Task: estimate the HSE06@PBE result for the monoclinic SnGe₂SeTe₂ (010) surface [Cm] (10.4 Å thin film).
Answer: calculated minimum direct energy gap 0.875 eV